{"formula": "Hf3Zr3CoBi2", "sg": "P-62m", "case": "+0.5% biaxial strain in the (0001) plane", "xc": "PET-MAD-S 1.6 (machine-learned potential)", "strain energy [meV per atom]": 0.654, "average in-plane stress (tensile positive) [GPa]": 0.961}
{"formula": "TaWMo4CuIr", "sg": "Pmm2", "case": "+2% biaxial strain in the (010) plane", "xc": "r2SCAN meta-GGA", "remark": "doubtful", "strain energy [meV per atom]": 19.69}
{"formula": "MgScAl6", "sg": "P4/mmm", "case": "+1% biaxial strain in the (001) plane", "xc": "rev-vdW-DF2", "remark": "doubtful", "strain energy [meV per atom]": 1.843}
{"formula": "zincblende HgS", "case": "-0.75% biaxial strain in the (001) plane", "xc": "r2SCAN meta-GGA", "strain energy [meV per atom]": 0.355, "average in-plane stress (tensile positive) [GPa]": -0.287}
{"formula": "K2CdSiTe4", "sg": "Fmm2", "case": "+1.5% biaxial strain in the (010) plane", "xc": "PET-OMAD-S (machine-learned potential)", "strain energy [meV per atom]": 1.764, "average in-plane stress (tensile positive) [GPa]": 0.560}
{"formula": "NaHCl2", "sg": "Pnnm", "case": "+4.5% uniaxial strain along [010]", "xc": "SevenNet-l3i5 (machine-learned potential)", "strain energy [meV per atom]": 1.927, "σ (uniaxial, tension positive) [GPa]": 0.625}
{"formula": "ZnCl2", "case": "sheet, -0.75% biaxial strain in its plane", "xc": "DFT (PBEsol)", "strain energy [meV per atom]": 1.534, "avg. in-plane σ_2D (tension > 0) [N/m]": -0.484}
{"formula": "ZnTa2O6", "sg": "P42/mnm", "case": "+1.5% biaxial strain in the (100) plane", "xc": "MACE-MPA-0 (machine-learned potential)", "strain energy [meV per atom]": 4.599, "average in-plane stress (tensile positive) [GPa]": 4.126}
{"formula": "RhCu3", "sg": "I4/mmm", "case": "+3.6% shear strain between [100] and [001]", "xc": "SevenNet-0 (machine-learned potential)", "strain energy [meV per atom]": 4.205, "σ_shear [GPa]": 2.924}
{"formula": "ordered PtSe0.125S0.875", "sg": "P1", "case": "+0.8% uniaxial strain along [010]", "xc": "DFT (PBEsol)", "strain energy [meV per atom]": 0.406, "σ (uniaxial, tension positive) [GPa]": 0.983}
{"formula": "Ba2SrAl2SnO9", "sg": "P-3m1", "case": "+2.25% biaxial strain in the (0001) plane, other dimensions held", "xc": "PET-OMat-S (machine-learned potential)", "strain energy [meV per atom]": 12.90, "average in-plane stress (tensile positive) [GPa]": 6.772}
{"formula": "L10 TiIr", "case": "-0.8% uniaxial strain along [001]", "xc": "DFT (PBEsol)", "remark": "doubtful", "strain energy [meV per atom]": 1.099}
{"formula": "Sn5SiGe6", "sg": "P3m1", "case": "-3% biaxial strain in the (0001) plane", "xc": "PET-OMAD-S (machine-learned potential)", "strain energy [meV per atom]": 17.51, "average in-plane stress (tensile positive) [GPa]": -3.520}
{"formula": "K2NiF4-type Sr2SnO4", "sg": "I4/mmm", "case": "-3% uniaxial strain along [110], other dimensions held", "xc": "PET-OMAD-S (machine-learned potential)", "strain energy [meV per atom]": 8.348, "σ (uniaxial, tension positive) [GPa]": -6.278}
{"formula": "Ba3NiO4", "sg": "R-3c", "case": "-0.5% biaxial strain in the (0001) plane", "xc": "PET-OMat-S (machine-learned potential)", "strain energy [meV per atom]": 0.437, "average in-plane stress (tensile positive) [GPa]": -0.707}
{"formula": "HfPd4Al3", "sg": "R-3m", "case": "-3% biaxial strain in the (0001) plane, other dimensions held", "xc": "PET-OMAD-S (machine-learned potential)", "strain energy [meV per atom]": 32.36, "average in-plane stress (tensile positive) [GPa]": -12.40}